Simulation summary

crystal & space group & system & method & remark & substitution energy [eV] \\
\hline
rhombohedral Sc₃ZrCo₈ & R3m, no. 160 & hafnium at the scandium position (Hf_Sc) (next to 12 Co, 1 Sc and 3 Zr), substituted fraction x = 1/9 & r2SCAN+rVV10 & doubtful: it includes the strain energy of another functional's geometry & -0.1 \\
monoclinic NbW₃Se₆Te₂ & Pm, no. 6 & tantalum at the tungsten position (Ta_W) (site 1 of 3), substituted fraction x = 1/6 & vdW-DF-cx & doubtful: it includes the strain energy of another functional's geometry & -0.8 \\
NiAs-type PtSn & P63/mmc & Y substituting for Pt, 1 in 16 & PET-OMAD-S (machine-learned potential) & - & 1.2 \\
tetragonal PdCuZn₂ & P4/mmm, no. 123 & platinum at the palladium position (Pt_Pd), substituted fraction x = 1/8 & LDA & doubtful: it includes the strain energy of another functional's geometry & -0.1 \\
tetragonal Mg₃AuZn₂ & P4/mmm, no. 123 & cadmium at the zinc position (Cd_Zn), substituted fraction x = 1/8 & r²SCAN & - & 0.0 \\
tetragonal VIr₆Rh & P4/mmm, no. 123 & iron at the iridium position (Fe_Ir) (next to 8 Ir and 4 Rh), substituted fraction x = 1/24 & vdW-DF2 & doubtful: it includes the strain energy of another functional's geometry & -0.3 \\
Ca2SbAt & R-3m & S substituting for At, 1 in 7 & GGA-PBEsol & - & 0.1 \\
GaAlSb2 & I-42d & Ti substituting for Al, 1 in 10 & GGA-PBEsol & - & 1.2 \\
zinc-blende ZnO & - & arsenic at the oxygen position (As_O), substituted fraction x = 1/16 & HSE & doubtful: it includes the strain energy of another functional's geometry & 5.7 \\
triclinic In₂GaPAs₂ & P1, no. 1 & germanium at the phosphorus position (Ge_P), substituted fraction x = 1/6 & r2SCAN+SOC & doubtful: it includes the strain energy of another functional's geometry & 1.5 \\
Pb4Sn3S5Se2 & Cm & In substituting for Sn (site 1 of 3), 1 in 9 & GGA-PBEsol & - & 0.3 \\
Cr3PdN & R-3m & Sn substituting for Pd, 1 in 7 & r²SCAN & not the ground state; doubtful: it includes the strain energy of another functional's geometry & -0.2 \\
trigonal GaAlAs₂ & P3m1, no. 156 & silicon at the aluminum position (Si_Al) (site 3 of 3), substituted fraction x = 1/9 & GGA-PBEsol & - & 1.6 \\
B2 ruthenium aluminide & Pm3̄m, no. 221 & rhenium at the ruthenium position (Re_Ru), substituted fraction x = 1/16 & GGA-PBEsol & - & 1.3 \\
trigonal InAlB₄N₆ & P3m1, no. 156 & zinc at the aluminum position (Zn_Al), substituted fraction x = 1/4 & r²SCAN & - & 3.3 \\
tetragonal Ba₂Nb₅O₉ & P4/mmm, no. 123 & lutetium at the barium position (Lu_Ba), substituted fraction x = 1/4 & WC & doubtful: it includes the strain energy of another functional's geometry & 2.5 \\
monoclinic Sc₆GeS₅ & C2/m, no. 12 & selenium at the sulfur position (Se_S) (site 3 of 3), substituted fraction x = 1/20 & LDA & doubtful: it includes the strain energy of another functional's geometry & 1.0 \\
Cd3HgSeTe3 & P3m1 & P substituting for Te (next to 4 Cd), 1 in 12 & HSE & doubtful: it includes the strain energy of another functional's geometry & 2.0 \\
tetragonal Pd₅HgP & P4/mmm, no. 123 & gold at the mercury position (Au_Hg), substituted fraction x = 1/4 & MS2 & doubtful: it includes the strain energy of another functional's geometry & 0.6 \\
AlB2-type yttrium diboride & - & chlorine at the boron position (Cl_B), substituted fraction x = 1/16 & SevenNet-l3i5 (machine-learned potential) & - & 0.3 \\
Mg2Si & Fm-3m & Pd substituting for Mg, 1 in 32 & MACE-MPA-0 (machine-learned potential) & - & -0.5 \\
tetragonal CsRb₂IrO₄ & I4̄m2, no. 119 & nitrogen at the oxygen position (N_O), substituted fraction x = 1/16 & SevenNet-0 (machine-learned potential) & - & 3.4 \\
monoclinic WP₄ & C2/c, no. 15 & tellurium at the phosphorus position (Te_P) (next to 2 P and 2 W), substituted fraction x = 1/24 & r2SCAN+SOC & doubtful: it includes the strain energy of another functional's geometry & 2.4 \\
triclinic SrV₂P₄O₁₄ & P1̄, no. 2 & antimony at the phosphorus position (Sb_P) (site 1 of 2), substituted fraction x = 1/8 & r²SCAN & doubtful: it includes the strain energy of another functional's geometry & 5.1 \\
orthorhombic Zr₄GaC₂ & Cmcm, no. 63 & tantalum at the zirconium position (Ta_Zr) (4-fold site), substituted fraction x = 1/24 & PET-OMAD-S (machine-learned potential) & - & 0.8 \\
cubic Mn₃Co & Pm3̄m, no. 221 & copper at the cobalt position (Cu_Co), substituted fraction x = 1/8 & GGA-PBEsol & doubtful & 0.8 \\
orthorhombic BaCu₃InS₄ & Ama2, no. 40 & zinc at the indium position (Zn_In), substituted fraction x = 1/4 & PET-MAD-S 1.6 (machine-learned potential) & - & -0.2 \\
Ag3VTe4 & P-43m & Se substituting for Te, 1 in 16 & r²SCAN & - & -0.4 \\
orthorhombic Ta₂CN & Cmc2₁, no. 36 & boron at the nitrogen position (B_N), substituted fraction x = 1/8 & HSE & doubtful: it includes the strain energy of another functional's geometry & 3.7 \\
MoN & P63/mmc & Rh substituting for Mo (site 1 of 2), 1 in 16 & HSE & - & 2.2 \\
Hf4O & C2/c & W substituting for Hf (14-fold site), 1 in 24 & HSE & - & 2.3 \\
rhombohedral BaCaCuAl & R3m, no. 160 & nickel at the aluminum position (Ni_Al), substituted fraction x = 1/7 & PET-OMat-S (machine-learned potential) & - & 0.3 \\